Simulation summary

We ran r²SCAN+rVV10 on a TiNiSi-type LaPtSn(100) slab (Pnma) and found that its WF is 2.5 eV.

When As4K2Zn5 (Cmcm) is calculated with r2SCAN meta-GGA, the G-modulus is 28 GPa and the Young modulus is 71 GPa.

We ran a hydrogen-like model (on r²SCAN+rVV10's band mass) on the Al interstitial in Bi2GeS4 (R-3m) (remark: a hydrogen-like estimate) and found that its donor level below the CBM is 0.00 eV and its ionization energy of the deepest defect level, measured from the nearer band edge is 0.01 eV.

When a DyKO2(10-14) slab (R-3m) is calculated with HSE06, as a correction to r²SCAN+rVV10 (remark: 4f levels left out), the ionization energy (HSE06) is 5.00 eV and the HSE06 electron affinity of the most stable surface is -0.52 eV.